compound	space group	system	theory	remark	result
Nb₄ZnSi	No. 124	-	PET-OMAD-S (machine-learned potential)	-	arithmetic mean of the Voigt and Reuss shear moduli 76.63 GPa; VRH Young's modulus 198.6 GPa; stiffness matrix element C11 241.7 GPa; stiffness matrix element C12 119.3 GPa; stiffness matrix element C13 131.6 GPa; stiffness matrix element C33 212.2 GPa
MoCr₈	-	slab cut parallel to the (101) plane, about 8 Å thick ({310} on the underlying cubic axes), with Fe for the outermost Cr	DFT (PBEsol)	-	WF 4.52 eV
ordered Zr₀.₄Ti₀.₆C	No. 166	neutral O interstitial (Oᵢ), 40-atom cell, from the pure elements	r²SCAN+D3(BJ)-ATM	-	E_f 0.91 eV
Ni₂In₃	No. 164	Y dopant on an In site (Y_{In}) (6-fold site), 5.56% Y	DFT (r2SCAN)	-	density of states within about 0.4 eV of the Fermi energy 0.339 states/eV per atom
Ba₈Au₅Ag	No. 82	neutral Ba vacancy (V_{Ba}) (next to 3 Au), 28-atom cell, from the pure elements	DFT (r2SCAN)	-	E_f 1.15 eV
Al6AsSb5	C2	(100) surface, 19.3 Å film	hybrid DFT (HSE06)	-	E_vac − E_CBM 4.10 eV
TiV₂WN₂ (100) surface	No. 44	7.9 Å film	SCAN+rVV10	doubtful: it includes the strain energy of another functional's geometry	specific surface energy 2.43 J/m^2
Ga₆Al₂N₅P₃	No. 8	Sn dopant on a P site (Sn_{P}) (site 3 of 3), 1 in 6	hybrid DFT (HSE06)	doubtful: the k-mesh, or the interpolation on it, may be too coarse	density of states within about 0.4 eV of the Fermi energy 0.036 states/eV per atom
Mg₃Au₂In	No. 26	Zn dopant on an In site (Zn_{In}), 1 in 4	DFT (r2SCAN)	doubtful	ΔE_sub 0.25 eV
RuCoZn₆	No. 25	-	vdW-DF-cx	-	density of states within about 0.4 eV of the Fermi energy 0.446 states/eV per atom
IrBiSe (001) surface	No. 198	12.6 Å film	r²SCAN+D3(BJ)-ATM	-	specific surface energy 1.18 J/m^2
KGaCr₂O₈	No. 12	neutral Cr vacancy (V_{Cr}), 36-atom cell, from the pure elements	DFT (r2SCAN)	doubtful	E_f 10.68 eV
KHTeOF₄	No. 4	neutral F vacancy (V_{F}) (site 3 of 4), 32-atom cell	DFT (r2SCAN)	-	net μ_spin per cell 1 μ_B
Co₃Ni	No. 194	neutral Ni vacancy (V_{Ni}), 24-atom cell, Co-rich	DFT (PBEsol)	-	E_f 2.07 eV
MgSc₂Al₉	No. 123	neutral Sc-on-Mg antisite (Sc_{Mg}), 48-atom cell, from the pure elements	DFT (PBEsol)	-	E_f -2.00 eV
Mg₆IrZn	No. 139	Pt dopant on an Ir site (Pt_{Ir}), 20% Pt	HSE12s	-	density of states within about 0.4 eV of the Fermi energy 0.264 states/eV per atom